DFT results

Task: estimate the optB88-vdW//r²SCAN+rVV10 result for the reaction MoOCl4 → MoOCl3* + Cl* (with one of the surface's O pulled off it and onto the Mo in the product's settled form) on amorphous HfO2 with a surface F density of 6.7 nm⁻² (surface cell area 1.19 nm²) (remark: r2SCAN+rVV10 missed its lab check on barriers; a lower path may exist; an unconfirmed saddle; one patch of a glass that a learned potential made; the slab has a lower form).
Answer: transition-state energy relative to the adsorbed state 0.94 eV and ΔETS (vs. separated reactants) -0.62 eV

Task: estimate the r²SCAN+rVV10 result for the reaction [C4H10N]* + Mo(CO)6 → [C4H10N]Mo(CO)5* + CO at a full inhibitor layer of butylamine (bound by BuNH2 → C4H10N* + ½ H2; 5.6 per nm²) on clean (100)-oriented TiN surface (surface cell area 1.78 nm²) (remark: not checked against measurements; from a constrained structure, not a true saddle; its electronic state is in doubt).
Answer: transition-state energy relative to the adsorbed state 3.65 eV